Calculated properties

Task: estimate the r2SCAN+rVV10 result for a substitutionally disordered alloy of La0.5Y0.5AgSb2 (P4/nmm, No. 129).
Answer: energy of mixing 5.4 meV/atom, regular solution parameter Ω 0.086 eV per shared site, density 7.63 g/cm^3 and relative volume deviation from Vegard's law 0.1 %

Q: What does r2SCAN+U give for a substitutionally disordered alloy of YV0.75Mn0.25O3 (Pnma, No. 62)?
A: The energy of mixing is 4.9 meV/atom, the regular solution parameter Ω is 0.131 eV per shared site, the net spin magnetic moment per atom is 0.50 μB per atom, the density is 5.53 g/cm^3 and the relative volume deviation from Vegard's law is 0.2 %.